Calculated properties

| compound | functional | remark | result |
|---|---|---|---|
| the gas-phase ligand exchange RuHCl(CO)3 + AlH3 → RuH2(CO)3 + AlH2Cl | ωB97M-V//ωB97X-D3(BJ) | not checked against measurements | reaction enthalpy at 298 K -71.9 kJ/mol; Gibbs energy of reaction at 100 °C and 1 bar -77.8 kJ/mol; Gibbs energy of reaction at 200 °C and 1 bar -79.8 kJ/mol; Gibbs energy of reaction at 300 °C and 1 bar -81.8 kJ/mol; Gibbs energy of reaction at 400 °C and 1 bar -83.8 kJ/mol |
| GeH(CH₃)₃ + Al(CH₃)₃ → Ge(CH₃)₄ + AlH(CH₃)₂ (gas-phase ligand exchange) | r²SCAN-D4//ωB97X-D3(BJ) | not checked against measurements | reaction enthalpy at 298 K 13.2 kJ/mol |
| the gas-phase protolysis NiCl2 + CH3CH2OH → Ni(CH3CH2O)Cl + HCl | PBE0-D3(BJ)//ωB97X-D3(BJ) | the same calculation in ωB97M-V missed its lab check on transition metals' reaction enthalpies | reaction enthalpy at 298 K 51.0 kJ/mol |
| the gas-phase reaction CH2CCHCHCHCCH → CH2CCCHCHCCH + H | ωB97M-V//PBE0-D3(BJ) | not checked against measurements | reaction enthalpy at 298 K 359.4 kJ/mol |
| the gas-phase protolysis WF6 + CH3CH2OH → W(CH3CH2O)F5 + HF | PBE0-D3(BJ)//ωB97X-D3(BJ) | the same calculation in ωB97M-V missed its lab check on transition metals' reaction enthalpies | reaction enthalpy at 298 K -24.5 kJ/mol |
| insertion NiCl₂(g) + SiHCl(g) → Ni(SiHCl₂)Cl(g) | PW6B95-D3(BJ)//ωB97X-D3(BJ) | the same calculation in ωB97M-V missed its lab check on transition metals' reaction enthalpies; an atom bridges the metal and another atom in the product | reaction enthalpy at 298 K -189.0 kJ/mol |
| Ta(CH₃O)₂(OH)₃ + H₂O → Ta(CH₃O)(OH)₄ + CH₃OH (gas-phase protonolysis) | CCSD(T)//ωB97X-D3(BJ) | the same calculation in ωB97M-V missed its lab check on transition metals' reaction enthalpies | reaction enthalpy at 298 K 17.7 kJ/mol |
| gas-phase addition Mo((CH3)3CN)2Cl2 + SiH4 → Mo((CH3)3CNH)((CH3)3CN)(SiH3)Cl2 | ωB97M-V//ωB97X-D3(BJ) | not checked against measurements | reaction enthalpy at 298 K -17.4 kJ/mol; Gibbs energy of reaction at 100 °C and 1 bar 39.5 kJ/mol; Gibbs energy of reaction at 200 °C and 1 bar 54.5 kJ/mol; Gibbs energy of reaction at 300 °C and 1 bar 69.3 kJ/mol; Gibbs energy of reaction at 400 °C and 1 bar 83.8 kJ/mol |